Within DD-PBE0 on HSE06 geometries, interstitial C in monoclinic HfO2 (P21/c) (charge +1, spin 1/2, about C1 symmetry, nucleus: Hf with 7 O at 2.04 to 2.32 Å, 3.35 Å from the atom with the most spin) is found to have a Voronoi atomic spin population ρ of 0.010 electrons.
A Ti–vacancy defect pair (Ti_Si–Va_N) in β-Si₃N₄ (charge 0, spin 1/2, on the N site with 3 Si at a mean 1.73 Å, about Cs symmetry, nucleus: Si with 4 N at 1.70 to 1.75 Å, 2.96 Å from the atom with the most spin, mean of 2 alike) was studied in DD-PBE0 on HSE06 geometries, where its Voronoi atomic spin population ρ equals 0.003 electrons.
Within HSE06, C on Si's site next to interstitial H in zinc-blende SiGe (F-43m) (an ordered alloy, charge 0, spin 1/2, about C3v symmetry, nucleus: Ge with 4 Si at 2.39 to 2.40 Å, 7.54 Å from the atom with the most spin, mean of 3 alike) is found to have a Voronoi atomic spin population ρ of 0.006 electrons, a local s-channel spin population (PAW-sphere projection) of 0.001 electrons and a Np↑ − Np↓ in the atom's PAW sphere of 0.002 electrons.
Within DD-PBE0 on HSE06 geometries, a Ru interstitial (Ruᵢ) in c-Si (charge +1, spin 1/2, about D2d symmetry, nucleus: Si with 4 Si at 2.33 to 2.36 Å, 4.8 Å from the atom with the most spin, mean of 4 alike) is found to have a Voronoi atomic spin population ρ of 0.002 electrons.
A H–N defect pair (Hᵢ–Nᵢ) in 4H-SiC (4H polytype, charge +1, spin 1/2, about Cs symmetry, nucleus: Si with 1 N at 1.75 Å and 3 C at 1.84 to 1.88 Å, 1.75 Å from the atom with the most spin) was studied in PBEsol on HSE06 geometries, where its Voronoi atomic spin population ρ equals 0.002 electrons.
Within DD-PBE0 on HSE06 geometries, a B–vacancy defect pair (B_Ge–Va_Ge) in diamond-cubic Ge (at the measured lattice, charge 0, spin 1/2, about Cs symmetry, nucleus: Ge with 4 Ge at 2.45 to 2.47 Å, 2.47 Å from the atom with the most spin, mean of 2 alike) (remark: sensitive to the k-mesh) is found to have a Voronoi atomic spin population ρ of 0.045 electrons.
An O–vacancy defect pair (O_As–Va_Ga) in zinc-blende GaAs (F4̄3m, No. 216) (charge -1, spin 1/2, about Cs symmetry, nucleus: Ga with 4 As at 2.44 to 2.47 Å, 2.44 Å from the atom with the most spin, mean of 2 alike) was studied in r2SCAN on HSE06 geometries, where its Voronoi atomic spin population ρ equals 0.006 electrons.
Within HSE06, a F–F defect pair (Fᵢ–Fᵢ) in cubic In₂O₃ (charge -1, spin 1/2, about C1 symmetry, nucleus: In with 6 O at 2.11 to 2.24 Å, 4.64 Å from the atom with the most spin) is found to have a Voronoi atomic spin population ρ of 0.000 electrons, a local s-channel spin population (PAW-sphere projection) of -0.001 electrons and a d-projected spin magnetization within the atom's PAW sphere of 0.001 electrons.
A vacant P site (Va_P) in cubic GaP (charge -2, spin 1/2, about C2 symmetry, nucleus: P with 4 Ga at 2.36 to 2.39 Å, 6.39 Å from the atom with the most spin, mean of 2 alike) was studied in PBEsol on HSE06 geometries (remark: this charge is never the stable one), where its Voronoi atomic spin population ρ equals 0.015 electrons.
A Sn–vacancy defect pair (Sn_Ga–Va_Ga) in wurtzite GaN (P6₃mc, No. 186) (charge -1, spin 1/2, about C1 symmetry, nucleus: Sn with 4 N at 1.96 to 2.11 Å, part of the defect, 4.63 Å from the atom with the most spin) was studied in r2SCAN on HSE06 geometries, where its Voronoi atomic spin population ρ equals 0.000 electrons.
Within DD-PBE0 on HSE06 geometries, a Fe interstitial (Feᵢ) in α-quartz SiO₂ (charge +2, spin 2, about C1 symmetry, nucleus: Fe with 5 O at 2.00 to 2.31 Å, part of the defect and with the most spin) is found to have a Voronoi atomic spin population ρ of 3.787 electrons.
Si-site B (B_Si) in sinoite (Si₂N₂O) (charge 0, spin 1/2, about C1 symmetry, nucleus: Si with 1 O at 1.61 Å and 3 N at 1.69 to 1.81 Å, 1.81 Å from the atom with the most spin, mean of 2 alike) was studied in HSE06, where its Voronoi atomic spin population ρ equals -0.001 electrons, its local s-channel spin population (PAW-sphere projection) equals -0.003 electrons, its Np↑ − Np↓ in the atom's PAW sphere equals -0.008 electrons and its d-projected spin magnetization within the atom's PAW sphere equals 0.004 electrons.
Within HSE06, Sn-site Ga (Ga_Sn) in tetragonal rutile SnO₂ (charge +1, spin 1, about C2v symmetry, nucleus: Sn with 6 O at 2.05 to 2.09 Å, 3.57 Å from the atom with the most spin, mean of 4 alike) is found to have a Voronoi atomic spin population ρ of -0.001 electrons.
Within DD-PBE0 on HSE06 geometries, Zr-site La (La_Zr) in ordered Hf₀.₅Zr₀.₅O₂ (Pc, No. 7) (polar orthorhombic phase, Hf and Zr in alternate (001) planes, charge +2, spin 3/2, about C1 symmetry, nucleus: La with 8 O at 2.29 to 2.91 Å, part of the defect, 4.7 Å from the atom with the most spin) (remark: a lower, rearranged state exists; the ground state is unsure; the defect's images may have set the spin's place) is found to have a Voronoi atomic spin population ρ of 0.043 electrons.
Within r2SCAN on HSE06 geometries, a H–H defect pair (Hᵢ–Hᵢ) in monoclinic ZrO₂ (charge -1, spin 1/2, about C1 symmetry, nucleus: Zr with 7 O at 2.04 to 2.31 Å, 4.01 Å from the atom with the most spin) (remark: this charge is never the stable one) is found to have a Voronoi atomic spin population ρ of 0.028 electrons.
A Hf–vacancy defect pair (Hf_In–Va_Zn) in ZnGaInO₄ (P2/m, No. 10) (Ga and Zn ordered in rows, charge 0, spin 1/2, on the In site with 6 O at a mean 2.19 Å, about C1 symmetry, nucleus: In with 6 O at 2.11 to 2.24 Å, 4.75 Å from the atom with the most spin) was studied in r2SCAN on HSE06 geometries (remark: this charge is never the stable one), where its Voronoi atomic spin population ρ equals 0.000 electrons.